First-principles data

Na3Cu3P2 (R-3m) was studied in DFT (PBEsol), where its volume per atom equals 18 Å^3/atom.
Cs2TaO3F (P1) was studied in r2SCAN+rVV10, where its crystal density equals 6.66 g/cm³, its signed distance to the hull of all other phases (positive above) equals 113 meV per atom and its E_coh equals 5.55 eV per atom.
sphalerite (zinc(II) sulfide) (temperature: 900, doping: 20) was studied in a relaxation time of 10 fs in r2SCAN, where its doping-optimized n-type power factor at 900 K for a 10 fs scattering time equals 8.7 μW/(cm K²) and its (S²σ)_max for hole doping (CRTA, τ = 10 fs, T = 900 K) equals 86.9 μW/(cm K²).
Within r2SCAN+rVV10, InSnCl3 (Cmc2_1) is found to have a volume per atom of 29 Å^3/atom.
Within linear response in r2SCAN, Ca2AlSiH2 (R3m) is found to have an electron-phonon coupling parameter λ_el-ph of 0.30.
Within r2SCAN, on the structure from HSE06, Na2B2O3(OH)2 (P2/c) is found to have an optical relative permittivity at the r²SCAN level of 2.32.
Within r2SCAN+rVV10, K6PdTe2 (P-62m) is found to have a total magnetic moment per atom of 0.0 μB/atom.
Within r2SCAN meta-GGA, NaOH (Cm) is found to have a crystal density of 2.18 g/cm³, a signed distance to the hull of all other phases (positive above) of 11 meV per atom and an E_coh of 3.51 eV per atom. As measured, NaOH (Cmcm) has a density of 2.03 g/cm³ and a cohesive energy of 999.75 kJ/mol (enthalpy of atomisation at 298.15 K).